DFT results

AsCd₂Ge₂P₃ (space group C2), tin replacing arsenic (Sn(As)) by the study of a defect in HSE06 (with r2SCAN's lattice and size correction) → HSE06 donor ionization energy 1.24 eV, HSE06 defect acceptor level above the VBM 0.72 eV, deepest defect energy level above the VBM or below the CBM, whichever is closer (DFT-HSE06) 0.61 eV
strontium indium nitride Sr₆In₂N (space group Fm3̄m) by DFT (r2SCAN) → atomic volume 34.5 Å³/atom
zirconium niobium boride ZrNbB₂ (space group Amm2) by DFT (r2SCAN) → magnetic moment 0.00 μB/atom
ordered GeTe₀.₈₇₅Se₀.₁₂₅ (space group R3m), (112̄0) face by band alignment in G0W0 (on r2SCAN's bands) → E_vac − E_VBM at the G0W0 level 5.02 eV, electron affinity from one-shot GW 4.41 eV
intermetallic YSc₂Rh (space group Pnma) by DFT (r2SCAN) → calculated electronic band gap 0.00 eV
intermetallic Zr₆ZnGa (space group P4/mmm), (0 0 1) face by DFT (r2SCAN) → surface energy 1.72 J m⁻²
intermetallic TiFePt₂ (space group P4/mmm) by DFT (r2SCAN) → E_f -0.76 eV atom⁻¹
hafnium tantalum nitride HfTaN₂ (space group P4/mmm) by r2SCAN+rVV10 → atomic volume 11.0 Å³/atom
K2FeF6 (space group I4/mmm) by r2SCAN+U → calculated direct gap Eg^dir 0.66 eV
SrRh2P2 (space group I4/mmm), (116) surface by DFT (r2SCAN) → surface energy 0.87 J m⁻²
strontium germanide Sr₉Ge₅ (space group P6₃/m) by DFT (r2SCAN) → atomic volume 33.1 Å³/atom
Heusler AlCrFe₂, (1 1 0) face by DFT (r2SCAN) → workfunction 4.69 eV
lithium lead indium oxide LiPbInO₄ (space group P4₃22), (1 0 3) face by r2SCAN+rVV10 (remark: may be polar) → surface energy 1.24 J m⁻²
wurtz-stannite copper zinc silicon sulfide by a search for surface states (r2SCAN) → calculated energy depth to which empty surface states extend into the bandgap 0.00 eV, calculated in-gap extent of occupied surface states above the bulk VBM 0.00 eV, calculated part of the energy gap Eg taken up by surface states 0.00 eV
yttrium gallium oxide Y₃GaO (space group Pnma), (1 0 0) face by the study of a molecule's splitting in DFT (r2SCAN, on a path from the gas that only a learned potential relaxed) (remark: on (100)) → kinetic barrier to dissociative adsorption of H₂ gas with the r2SCAN meta-GGA 0 eV
lead lanthanum telluride PbLa₂Te₄ (space group I4̄2d) by hybrid DFT (HSE06) → calculated direct gap Eg^dir 1.79 eV
intermetallic CaSc₂Rh₃ (space group P4/mmm) by DFT (r2SCAN) → surface energy for the energetically favored orientation and termination 0.68 J m⁻², work function of the most stable termination of the lowest-energy surface 2.95 eV
VSb₃C₈N₈H₂₀F₂₄ (space group P1) by r2SCAN+rVV10 → magnetic moment 0.00 μB/atom
InSbO3 (space group R-3) by vdW-DF-cx → E_f -1.27 eV atom⁻¹
calcium palladium antimonide Ca₂Pd₂Sb (space group Fdd2) by DFT (r2SCAN) → atomic volume 23.1 Å³/atom
GdPdIn (space group Pnma) by DFT (r2SCAN) → density ρ 9.42 g/cm^3, decomposition energy (negative if stable) 25 meV/atom, energy of cohesion 4.34 eV atom⁻¹, total DOS at the Fermi energy 0.45 per eV per atom
Bi5CuS8 (space group C2), (100) surface by r2SCAN+rVV10 → surface energy 0.46 J m⁻²
Rh3InSnSe2 (space group R-3m) by hybrid DFT (HSE06) → calculated electronic band gap 0.32 eV
silver gallium aluminum sulfide Ag₂GaAlS₄ (space group I4̄) by DFT (r2SCAN) → E_f -0.77 eV atom⁻¹
lanthanum aluminum oxide La₃AlO₆ (space group Cmc2₁) by r2SCAN+rVV10 → E_f -3.67 eV atom⁻¹
Fe2VSe3 (space group P21/c) by hybrid DFT (HSE06) → calculated direct gap Eg^dir 1.21 eV, density ρ 4.62 g/cm^3, decomposition energy (negative if stable) 92 meV/atom
NaSn3Se4 (space group I4/mmm) by r2SCAN+rVV10 → elongation of the Wulff polyhedron 1, degree of flatness of the equilibrium particle shape 1.02, Wulff-averaged surface energy 0.348 J m⁻², formation energy of a 5 nm nanoparticle -0.563 eV atom⁻¹, Wulff crystal sphericity 0.90
barium niobium molybdenum oxide Ba₇Nb₄MoO₂₀ (space group P3m1) by DFT (r2SCAN) → atomic volume 15.5 Å³/atom
intermetallic MgTiRh (space group P4/nmm), (0 0 1) face by DFT (r2SCAN) → surface energy 0.70 J m⁻²
intermetallic Li₂PdAl (space group F4̄3m) by DFT (r2SCAN) → density ρ 4.38 g/cm^3, decomposition energy (negative if stable) 11 meV/atom, energy of cohesion 3.23 eV atom⁻¹, total DOS at the Fermi energy 0.35 per eV per atom
barium bismuth oxide Ba₅Bi₅O₁₃ (space group C2) by r2SCAN+rVV10 → density ρ 7.88 g/cm^3, decomposition energy (negative if stable) 56 meV/atom, energy of cohesion 4.73 eV atom⁻¹
GeNd₂O₅ (space group P2₁/c) by DFT (r2SCAN) → E_f -3.07 eV atom⁻¹